Computed values

Task: estimate the PET-OMAD-S+D3(BJ) (machine-learned potential) result for ordered InTe₀.₅Se₀.₂₅S₀.₂₅ (P3m1, No. 156).
Answer: bulk elastic modulus 34 GPa

Task: estimate the MACE-MPA-0 (machine-learned potential) result for SnPb₂Se₃ (P-3m1, No. 164) (at 3 gigapascals).
Answer: lowest optical phonon frequency at Γ (imaginary shown as negative) 48.95 1/cm

Q: What does DFT (PBE) give for TiWSi₂ (R-3m, No. 166)?
A: The N(E) within ~0.2 eV of EF is 0.558 states/eV per atom and the average Fermi velocity is 4.018 10⁵ m/s.

Task: estimate the Stillinger-Weber (force field) result for ordered Hg₀.₅Zn₀.₅Se₀.₅Te₀.₅ (R3m, No. 160) (under biaxial strain of -3% in the (10-10) plane).
Answer: lowest optical phonon frequency at Γ (imaginary shown as negative) 56.18 1/cm

Q: What does PET-OMat-S (machine-learned potential) give for ordered Hf₀.₅Zr₀.₅C (R-3m, No. 166)?
A: The volume per atom is 12.8 Å³ per atom.

Task: estimate the DFT (PBEsol) result for ordered Cd₀.₅Hg₀.₅Se₀.₅Te₀.₅ (R3m, No. 160).
Answer: calculated energy band gap 0.00 eV

Q: What does PBE+D3(BJ) give for 3R-WS2 (R3m) (-0.75% biaxial strain in the (0001) plane)?
A: The calculated min. direct gap is 2.041 eV.
In experiments on unstrained WS2 (3R, R3m), the smallest direct gap is 2.06 eV (77 K, A exciton transition energy, exciton binding not added).

Q: What does SevenNet-0 (machine-learned potential) give for Si5Ge3 (P-43m)?
A: The bulk elastic modulus is 78 GPa.

Q: What does DFT (PBEsol) give for ordered Sc₀.₆Al₀.₄N (C2/m, No. 12)?
A: The volume per atom is 10.1 Å³ per atom.

Task: estimate the PW91 result for Sn₂CuAg₅ (Pmm2, No. 25).
Answer: N(E) within ~0.2 eV of EF 0.285 states/eV per atom, arithmetic mean of the Voigt and Reuss shear moduli 24.29 GPa, E_Hill 66.50 GPa, Poisson's ratio from the Hill-averaged bulk and shear moduli 0.369, vL (polycrystal) 3.552 km s⁻¹ and transverse sound velocity vt of the polycrystalline aggregate 1.619 km s⁻¹

Task: estimate the DFT (PBE) result for a two-dimensional crystal of NbS₂ (uniaxial ΔL/L0 = -1.5% along the in-plane direction orthogonal to a shortest lattice vector).
Answer: N(E) within ~0.2 eV of EF 0.870 states/eV per atom, energy difference ΔE with respect to the unstrained lattice 1.938 meV per atom and 2D uniaxial stress σ (positive in tension) -1.280 N/m

Q: What does DFT (PBE) give for Ni3Cu4 (C2/m)?
A: The maximum local spin moment is 0.175 μ_B.